DFT results

| formula | system | functional | remark | result |
|---|---|---|---|---|
| CH3CH2I* dissociation to C2H5* + I* on O/Ru(0001) with 9.8 O atoms/nm² | periodic surface cell of 1.02 square nanometres | r2SCAN+rVV10//rev-vdW-DF2 | the same calculation in rev-vdW-DF2 missed its lab check on clean surfaces' barriers; a structure isn't fully relaxed | energy barrier for the surface reaction from the adsorbed initial state 0.55 eV; ΔETS relative to the clean surface (gas-phase reference for both) 0.61 eV |
| reaction Co(tmeda)Cl2* → Co(tmeda)Cl* + Cl* on Si-terminated CoSi2(111) | tmeda: tetramethylethylenediamine | rev-vdW-DF2 | this method missed its lab check | energy barrier for the surface reaction from the adsorbed initial state 0.09 eV; ETS relative to the gas-phase reactant -2.26 eV |
| CH3C(ads) → CH2C(ads) + H(ads) on the Rh(100) surface | - | optB88-vdW//rev-vdW-DF2 | the same calculation in rev-vdW-DF2 missed its lab check | energy barrier for the surface reaction from the adsorbed initial state 0.75 eV |
| dissociation of adsorbed SiCl2 into adsorbed SiCl and Cl on the O-covered, Si-terminated Mo3Si(110) surface (11.8 O nm⁻²) | periodic surface cell of 1.35 square nanometres | r2SCAN+rVV10//rev-vdW-DF2 | the same calculation in rev-vdW-DF2 missed its lab check on clean surfaces' barriers; the surface itself rearranges; the layer rearranges into a higher form than its reference, and a lower one may exist; the layer has a lower arrangement that the search missed; the saddle has no imaginary mode on a rigid slab | energy barrier for the surface reaction from the adsorbed initial state 0.56 eV |
| reaction MoO2(acac)2* → MoO2(acac)* + acac* on Mo(321) precovered with 5.4 Al per nm² | 1.67 nm² cell, acac: acetylacetonate | rev-vdW-DF2 | this method missed its lab check on clean surfaces' barriers; the barrier may be too high, as the path starts above the reactants' lowest state | energy barrier for the surface reaction from the adsorbed initial state 1.03 eV; ETS relative to the gas-phase reactant -5.05 eV |
| reaction Si2H6* → SiH3SiH2* + H* on Ir(211) precovered with 1.6 hfac per nm² | 1.82 nm² cell, hfac: hexafluoroacetylacetonate | RPBE//rev-vdW-DF2 | it may split as it lands; the reactant is unbound in this method, so this means little | energy barrier for the surface reaction from the adsorbed initial state 0.91 eV |
| reaction Cu(hfac)(cod)* → Cu(cod)* + hfac* on Al-terminated θ-CuAl2(001) precovered with 3.8 C2H5 per nm² | 1.83 nm² cell, cod: 1,5-cyclooctadiene, hfac: hexafluoroacetylacetonate | r2SCAN+rVV10//rev-vdW-DF2 | the same calculation in rev-vdW-DF2 missed its lab check on clean surfaces' barriers; the layer rearranges into a higher form than its reference, and a lower one may exist; an adsorbed state may be short-lived; it may split as it lands | energy barrier for the surface reaction from the adsorbed initial state 0.28 eV |
| Al(Me-amd)(CH3)(ads) → Al(CH3)(ads) + Me-amd(ads) on RuAl(110) (Al/Ru-terminated) | Me-amd: N,N'-dimethylacetamidinate | r2SCAN+rVV10//rev-vdW-DF2 | the same calculation in rev-vdW-DF2 missed its lab check; the slab's lower magnetic state isn't used | energy barrier for the surface reaction from the adsorbed initial state 0.23 eV |
| AlCl3* → AlCl2* + Cl*, Al/Ni-terminated NiAl(110), 2.4 acac nm⁻² precoverage | 1.64 nm² cell, acac: acetylacetonate | rev-vdW-DF2 | this method missed its lab check on clean surfaces' barriers; the saddle has no imaginary mode on a rigid slab | energy barrier for the surface reaction from the adsorbed initial state 0.18 eV; ETS relative to the gas-phase reactant -1.55 eV |
| the reaction HBr* → Br* + H* on Si-terminated tetragonal MoSi2(112) precovered with 6.5 Br per nm² | 1.24 nm² cell | rev-vdW-DF2 | this method missed its lab check on clean surfaces' barriers; the surface itself rearranges; the layer has a lower arrangement that the search missed | energy barrier for the surface reaction from the adsorbed initial state 0.36 eV |